We ran band alignment in G0W0 (on r2SCAN's bands) on the (100) surface of MgSbO2Cl in P21/m and found that its ionization energy (G0W0) is 9.02 eV and its depth of the G0W0 conduction band minimum below the vacuum level at the most stable surface is 3.85 eV.
We ran band alignment in G0W0 (on r2SCAN's bands) on rhombohedral ZnAlSbTe(11-20) surface in No. 160 and found that its ionization energy (G0W0) is 5.85 eV and its depth of the G0W0 conduction band minimum below the vacuum level at the most stable surface is 3.57 eV.
When tetragonal Zn4TeSe2S(110) surface in No. 121 is calculated with band alignment in G0W0 (on r2SCAN's bands), the ionization energy (G0W0) is 6.69 eV and the E_vac − E_CBM (G_0W_0) is 3.96 eV.
We ran band alignment in G0W0 (on r2SCAN's bands) on triclinic AsTeSe2(01-1) surface in No. 1 (remark: from the mean of two faces 0.7 eV apart) and found that its ionization energy (G0W0) is 5.72 eV and its depth of the G0W0 conduction band minimum below the vacuum level at the most stable surface is 4.89 eV.
When orthorhombic Cs2SiAs2(010) surface in No. 72 (atoms: as cut) is calculated with band alignment in G0W0 (on r2SCAN's bands), the ionization energy (G0W0) is 3.03 eV and the E_vac − E_CBM (G_0W_0) is 0.77 eV.
We ran band alignment in G0W0 (on r2SCAN's bands) on monoclinic Ba2(O2)F2(001) surface in No. 12 (remark: about 0.9 eV less on a face of like energy) and found that its ionization energy (G0W0) is 6.70 eV and its depth of the G0W0 conduction band minimum below the vacuum level at the most stable surface is 0.46 eV.
We ran band alignment in G0W0 (on r2SCAN's bands) on the (001) surface of SmMoO4Cl in C2/m (remark: 4f levels left out) and found that its ionization energy (G0W0) is 9.91 eV.
When the (001) facet of monoclinic Rb2WO4 (rubidium tungstate) in No. 12 is calculated with band alignment in G0W0 (on r2SCAN's bands) (remark: about 1.8 eV less on a face of like energy), the ionization energy (G0W0) is 8.35 eV and the depth of the G0W0 conduction band minimum below the vacuum level at the most stable surface is 0.95 eV.
When the (110) facet of tetragonal SnSe2 (tin diselenide) in No. 122 (atoms: as cut) is calculated with band alignment in G0W0 (on r2SCAN's bands), the ionization energy (G0W0) is 6.89 eV and the E_vac − E_CBM (G_0W_0) is 4.64 eV. As measured, SnSe2 (P-3m1) has an electron affinity of 5.18 eV (n-type).
When tetragonal ZnAlBS4(110) surface in No. 82 is calculated with band alignment in G0W0 (on r2SCAN's bands), the ionization energy (G0W0) is 8.07 eV and the depth of the G0W0 conduction band minimum below the vacuum level at the most stable surface is 3.43 eV.
When orthorhombic TiGeO4(010) surface in No. 65 (against: TiO2) is calculated with band alignment in G0W0 (on r2SCAN's bands), the ionization energy (G0W0) is 9.15 eV, the E_vac − E_CBM (G_0W_0) is 5.94 eV, the G0W0 conduction band offset relative to rutile TiO2 is -1.15 eV, the G0W0 hole injection barrier from rutile TiO2 is 0.97 eV and the minimum band offset relative to rutile TiO2 (G0W0) is -1.15 eV.
When the (11-20) surface of BiHgO3 in R3 is calculated with band alignment in G0W0 (on r2SCAN's bands), the ionization energy (G0W0) is 6.56 eV and the E_vac − E_CBM (G_0W_0) is 4.95 eV.